Calculated properties

Ba2InO4 (space group I4/mmm)
functional: DFT-HSE06
calculated bandgap Eg for a single spin orientation: 5.14 eV